We ran r2SCAN+SOC on silver on the rhodium site in L12 VRh$_{3}$ (site fraction 1/24) and found that its substitution energy E$_{sub}$ is 1.6 eV.

We ran HSE06 on lead on the aluminum site in Ti$_{5}$ZnAl$_{2}$ (space group C2/m) (site fraction 1/8) and found that its substitution energy E$_{sub}$ is 1.2 eV.

We ran r²SCAN on boron on the zinc site in ordered Cd$_{0.25}$Hg$_{0.5}$Zn$_{0.25}$S (space group I$\bar{4}$2m) (site fraction 1/4) and found that its substitution energy E$_{sub}$ is 2.5 eV.

When aluminum on the boron site in SrB$_{2}$F$_{8}$ (space group C2/m) (site fraction 1/8) is calculated with PBEsol, the substitution energy E$_{sub}$ is -1.7 eV.

We ran SCAN+rVV10 on tin on the antimony site (site 4 of 4) in HgGa$_{4}$Sb$_{4}$Se (space group Cm) (site fraction 1/12) (remark: doubtful: it includes the strain energy of another functional's geometry) and found that its substitution energy E$_{sub}$ is 0.6 eV.

We ran PET-OMat-S (machine-learned potential) on nickel on the platinum site (site 1 of 4) in La$_{3}$YPt$_{8}$ (space group Cm) (site fraction 1/24) and found that its substitution energy E$_{sub}$ is 0.8 eV.

When selenium on the sulfur site (next to 1 Mo and 2 W) in a sheet of ordered W$_{0.5}$Mo$_{0.5}$STe (site fraction 1/12) is calculated with HSE06 (remark: doubtful: it includes the strain energy of another functional's geometry), the substitution energy E$_{sub}$ is 0.2 eV.

When a substitutional Cd impurity at the Ag site (Cd_Ag) (site 2 of 2) in Ag₂CuPTe₄ (space group I4̄, No. 82) (1 in 8) is calculated with PET-OMat-S (machine-learned potential), the substitution energy E$_{sub}$ is -0.3 eV.